a 3-atom Co cluster on β-Si3N4(0001) with 6.0 Si-H and 6.0 NH per nm² (lowest form found, including any reaction with the surface) was studied in r2SCAN+rVV10 (remark: it reacts with the surface, and a lower structure may well be missing), where its shortest Co-Co distance within the cluster equals 2.30 Å, its shortest distance to a surface H atom equals 1.57 Å, its net Bader charge on the cluster equals 0.96 e, its net Hirshfeld spin moment on the cluster equals 3.3 μB and its adhesion energy against the free cluster frozen in this shape (positive if bound) equals 4.45 eV.
Within r2SCAN+rVV10, cobalt 4-mer on clean hexagonal La2O3(0001) (energetically preferred flat adsorption geometry) is found to have a shortest Co-Co distance within the cluster of 2.23 Å, a shortest distance to a surface O atom of 1.90 Å, a net Bader charge on the cluster of 0.33 e, a net Hirshfeld spin moment on the cluster of 8.0 μB and an adhesion energy against the free cluster frozen in this shape (positive if bound) of 4.79 eV.